Calculated properties

optB86b-vdW predicts that Cd1 P1 Sb1 [P3m1, no. 156] has a crystal density of 6.32 g/cm³, a formation energy with respect to competing phases of 157 meV per atom and a DOS at the Fermi level of 0.36 per eV per atom. r2SCAN gives Au7 Cs3 [Cmmm, no. 65] a crystal density of 10.22 g/cm³, a formation energy with respect to competing phases of -17 meV per atom, an atomisation energy per atom of 2.91 eV per atom and a DOS at the Fermi level of 0.21 per eV per atom. r2SCAN gives Ge2 Ti2 W1 [P4/mbm, no. 127] a crystal density of 9.12 g/cm³, a formation energy with respect to competing phases of 30 meV per atom, an atomisation energy per atom of 5.53 eV per atom and a DOS at the Fermi level of 0.31 per eV per atom. r2SCAN gives Ca1 Cu2 Se4 Si1 [I-42m, no. 121] a crystal density of 4.61 g/cm³, a formation energy with respect to competing phases of 64 meV per atom and an atomisation energy per atom of 3.88 eV per atom. r2SCAN gives ScAgSn [Ima2] a crystal density of 7.06 g/cm³, a formation energy with respect to competing phases of 9 meV per atom, an atomisation energy per atom of 3.86 eV per atom and a DOS at the Fermi level of 0.19 per eV per atom. r2SCAN+rVV10 predicts that As1 Nb1 O5 [P4/n, no. 85] has a crystal density of 4.79 g/cm³, a formation energy with respect to competing phases of -53 meV per atom and an atomisation energy per atom of 5.60 eV per atom. r2SCAN+rVV10 gives Bi2 Mg2 Yb1 [P-3m1, no. 164] a crystal density of 7.27 g/cm³, a formation energy with respect to competing phases of -82 meV per atom and an atomisation energy per atom of 2.84 eV per atom. r2SCAN gives N2 Sr7 Tl3 [Cmmm, no. 65] a crystal density of 5.81 g/cm³, a formation energy with respect to competing phases of 9 meV per atom, an atomisation energy per atom of 2.97 eV per atom and a DOS at the Fermi level of 0.46 per eV per atom. r2SCAN+rVV10 predicts that AgCuHgGeS4 [I-4] has a crystal density of 5.63 g/cm³, a formation energy with respect to competing phases of -2 meV per atom and an atomisation energy per atom of 3.39 eV per atom. r2SCAN gives Ca1 F4 Mg1 [C2/c, no. 15] a crystal density of 3.18 g/cm³, a formation energy with respect to competing phases of 36 meV per atom and an atomisation energy per atom of 5.22 eV per atom. r2SCAN+U+rVV10 gives perovskite calcium manganate [Pnma, no. 62] a crystal density of 4.64 g/cm³ and a formation energy with respect to competing phases of -2 meV per atom. r2SCAN+rVV10 gives antifluorite K2O [Fm-3m] a crystal density of 2.47 g/cm³, a formation energy with respect to competing phases of -214 meV per atom and an atomisation energy per atom of 2.78 eV per atom. Experimentally, it has a density of 2.32 g/cm³ (cubic, 293 K, listed as specific gravity) and a cohesive energy of 789 kJ/mol (atomization enthalpy from thermochemical formation enthalpies). r2SCAN gives ThMn2Ge2 [I4/mmm] a crystal density of 8.57 g/cm³, a formation energy with respect to competing phases of -125 meV per atom, an atomisation energy per atom of 4.63 eV per atom and a DOS at the Fermi level of 0.26 per eV per atom. r2SCAN+U predicts that Cu1 O12 P3 V2 [C2, no. 5] has a crystal density of 3.39 g/cm³ and a formation energy with respect to competing phases of 23 meV per atom. r2SCAN+rVV10 gives Br1 Mo1 Te4 [P-1, no. 2] a crystal density of 6.22 g/cm³, a formation energy with respect to competing phases of -12 meV per atom and an atomisation energy per atom of 3.20 eV per atom. r2SCAN gives Co1 Si4 Tc1 [I4/mcm, no. 140] a crystal density of 5.70 g/cm³, a formation energy with respect to competing phases of 321 meV per atom, an atomisation energy per atom of 5.08 eV per atom and a DOS at the Fermi level of 0.55 per eV per atom.